Compound; Symmetry; Functional; Remark; Energy per atom referenced to the Fd-3m atomic arrangement [meV atom⁻¹]
NbW; Cmmm; GGA-PBEsol; doubtful; 13.37